Computed values

## Ag2HgSiSe4 (100) surface in I-42m, tetragonal, film 8.8 angstroms in thickness
PBEsol results
IP: 5.57 eV

## MgCdS2 (100) surface in P-4m2, tetragonal, film 14.2 angstroms in thickness
HISS results
IP: 7.08 eV